{"compound": "LiNi2Sn", "space_group": "Fm-3m", "system": "(110) surface, 4.2 Å film", "method": "PET-OMat-S (machine-learned potential)", "surface energy per unit area [J/m2]": 0.91}
{"compound": "AuCdSn₂", "space_group": "P3̄m1", "system": "(101̄0) facet, t_film = 7.8 Å", "method": "PET-MAD-S 1.6 (machine-learned potential)", "surface energy per unit area [J/m2]": 0.60}
{"compound": "SnSiO₄", "space_group": "Cmmm", "system": "(010) facet, t_film = 9.6 Å", "method": "r2SCAN", "surface energy per unit area [J/m2]": 1.52}
{"compound": "LaPtGe", "space_group": "I4₁md", "system": "(110) facet, t_film = 4.6 Å", "method": "r2SCAN", "remark": "doubtful: it includes the strain energy of another functional's geometry", "surface energy per unit area [J/m2]": 1.07}
{"compound": "LaTaO₄", "space_group": "Cmc2₁", "system": "(010) facet, t_film = 22.5 Å", "method": "vdW-DF-C09", "remark": "doubtful: it includes the strain energy of another functional's geometry", "surface energy per unit area [J/m2]": 1.03}
{"compound": "YSc₂In₂N₅", "space_group": "Imm2", "system": "(010) facet, t_film = 7.0 Å", "method": "PET-OMAD-S+D3(BJ) (machine-learned potential)", "surface energy per unit area [J/m2]": 1.55}
{"compound": "WMo6", "space_group": "C2/m", "system": "(100) surface, 9.0 Å film", "method": "WC", "remark": "doubtful: it includes the strain energy of another functional's geometry", "surface energy per unit area [J/m2]": 3.23}
{"compound": "Ta₅NbC₆", "space_group": "C2/m", "system": "(010) facet, t_film = 4.8 Å", "method": "PBE", "surface energy per unit area [J/m2]": 3.44}
{"compound": "AgPt3Au2", "space_group": "C2", "system": "(100) surface, 4.6 Å film", "method": "MACE-MPA-0 (machine-learned potential)", "surface energy per unit area [J/m2]": 0.97}
{"compound": "B1 TaC", "system": "(110) facet, t_film = 6.3 Å", "method": "PBE", "remark": "doubtful: it includes the strain energy of another functional's geometry", "surface energy per unit area [J/m2]": 3.26, "experiment": "TaC (phase not stated): mean surface energy 1.29 J/m² (1373 K)"}
{"compound": "Mg₂Zn₃S₅", "space_group": "R3m", "system": "(112̄0) facet, t_film = 5.8 Å", "method": "WC", "remark": "doubtful: it includes the strain energy of another functional's geometry", "surface energy per unit area [J/m2]": 0.62}
{"compound": "body-centered tetragonal ZnO", "system": "(100) facet, t_film = 11.1 Å", "method": "PET-OMat-S+D3(BJ) (machine-learned potential)", "surface energy per unit area [J/m2]": 0.83}